With r²SCAN, we obtain for N$_{Si}$-Sn$_{Si}$ in diamond cubic elemental silicon (#227) (charge -1, Cs but nearly C3v symmetry, local vibrational mode: the highest of 2) a harmonic frequency ω of 674 cm⁻¹, a harmonic vibrational frequency (64-site supercell, single k-point) of 669 cm⁻¹ and a harmonic LVM frequency (defect nitrogen as ¹⁵N instead of ¹⁴N) of 657 cm⁻¹.
Calculations on the band of the torsion of OH bonded to Si (2 modes per cell) at the reacting site before the step Hf-O-H* + SiCl4 → Hf-O-SiCl3* + HCl (earlier: HfCl4 binds at O-H and loses Cl as HCl, then H2O replaces the grafted group's Cl with OH, releasing HCl (three times)) on α-cristobalite SiO2(101) with 4.9 single silanols per nm² (1.6 nm² cell) with r²SCAN+rVV10 (remark: such values missed their lab check in r2SCAN+rVV10) yield an intensity-weighted ⟨ν̃_harm⟩ of 829 cm⁻¹.
With rev-vdW-DF2, we obtain for the band of the bend of NH bonded to two Si (mixed with the Si-N stretch of NH2 bonded to Si; the 3rd highest in wavenumber of 3 such; one mode per cell) at the reacting site after the step N-H* + SiMe2(NMe2)2 → N-SiMe2(NMe2)* + HNMe2 on β-Si$_{3}$N$_{4}$(0001) with 6.0 NH$_{2}$/nm² and 6.0 NH/nm² (in-plane cell area of 1.5 nm²) (remark: such values missed their lab check in r2SCAN+rVV10; the product may have lower forms) a harmonic frequency ω of 871 cm⁻¹.
Calculations on the band of the Ge-H stretch of GeH bonded to three Ge (2 modes per cell) at the reacting site before the step H2S(g) → SH* + H* (at two bonded surface atoms (bare Ge and bare Ge)) on Ge(110) surface with all other sites capped by H (in-plane cell area of 1.4 nm²) with rev-vdW-DF2 yield an intensity-weighted ⟨ν̃_harm⟩ of 1937 cm⁻¹.
With RPBE at r²SCAN's lattice, we obtain for a P$_{Hf}$ center in m-hafnium dioxide (charge +1, C1 symmetry, local vibrational mode: the highest of 4) (remark: its lab check passed, but had no case like this) a harmonic frequency ω of 1000 cm⁻¹.
With RPBE at r²SCAN's lattice, we obtain for N on C's site next to S on C's site in 4H-SiC (P63mc) (4H polytype, charge +1, Cs symmetry, local vibrational mode: the 2nd highest of 2, in a phonon gap) (remark: its lab check passed, but had no case like this) a harmonic vibrational frequency (96-site supercell, single k-point) of 637 cm⁻¹.